DFT results

* CuZn₃Al₁₂ in P4/mmm: r2SCAN shear modulus 34.8 GPa, modulus of elasticity 92.8 GPa, Poisson's ratio 0.33, ρ 3.93 g cm⁻³, inverse volume compressibility 93.0 GPa, universal anisotropy index A^U 0.02
* RhVO4 in I41md: HSE06 theoretical E_gap 1.34 eV
* La4Ag5Sb7 in I-42m: r²SCAN+rVV10 reflectance at a wavelength of 450 nm 48 %, reflectance at a wavelength of 550 nm 43 %, reflectance at a wavelength of 633 nm 45 %, reflectance at a wavelength of 650 nm 45 %
* SrCeAg₂Br₈ in P-1: r²SCAN+rVV10 energy above the convex hull 55 meV per atom, crystal binding energy relative to isolated atoms 3.48 eV atom⁻¹, ρ 4.71 g cm⁻³